{"compound": "rock-salt PbTe", "method": "DFT-LDA", "remark": "doubtful", "Poisson's ratio (Hill average)": 0.247, "experimental value": "Poisson's ratio = 0.28 (rock salt, ultrasonic sound velocity)"}